{"formula": "Al3Zr", "sg": "I4/mmm", "case": "Ru on Al's site, the 4d Al site, D023 structure", "xc": "PBEsol + defect scattering theory", "remark": "not checked against measurements", "direction-averaged residual resistivity per atomic percent in the dilute limit [μΩ cm per at.%]": 62.6}